At the r2SCAN level, an O atom (bonded to 4 Zn; 3.64 Å from the defect) at interstitial H (charge +1; as a hydroxyl; nearest metals Zn at 2.3 Å, Zn at 2.5 Å, In at 2.5 Å, In at 2.6 Å and In at 2.8 Å) in amorphous InGaZnO4 (remark: such values missed their lab check; a learned potential made the glass) shows an oxygen-17 quadrupolar coupling C_Q of -2.67 MHz and an asymmetry parameter of the nuclear quadrupole interaction of 0.56.